Computed values

ordered Hf0.5Zr0.5F4 [P2] by PBE+D3(BJ) → mean first-shell distance at the F site 2.127 angstrom
ZrF4 [P2/c] by r2SCAN+D3(BJ) → mean first-shell distance at the F site 2.117 angstrom